Simulation summary

optB88-vdW//rev-vdW-DF2 gives I-precovered Ir(111) (4.8 I per nm²) with adsorbed CH<sub>3</sub>CHI (periodic surface cell of 1.03 square nanometres) (remark: the same calculation in rev-vdW-DF2 missed its lab check on clean surfaces; an adsorbed state may be short-lived) a formation energy (against CH4(g), HI(g) and H2(g)) of 1.17 eV.
r2SCAN+rVV10//rev-vdW-DF2 predicts that adsorbed N atom on NH-precovered Rh(211), NH precoverage 9.4 × 10¹⁴ cm⁻² (periodic surface cell of 1.07 square nanometres) (remark: the same calculation in rev-vdW-DF2 missed its lab check on clean surfaces; the layer rearranges into a higher form than its reference, and a lower one may exist; the slab's lower magnetic state isn't used) has a formation energy (against NH3(g) and H2(g)) of 1.70 eV and a change in adsorption energy from the clean surface (positive if weaker) of 1.49 eV.